{"formula": "Ge2TeSe", "sg": "R3m", "xc": "r2SCAN+rVV10", "formation enthalpy [eV per atom]": -0.10}